[DFT (r2SCAN)] tetragonal Al2Cu4Y(101) surface (No. 139), 11.9 Å film: γ_surf = 1.58 J/m2
[hybrid DFT (HSE06)] MgV2O5 (Cmcm): calculated energy band gap = 3.51 eV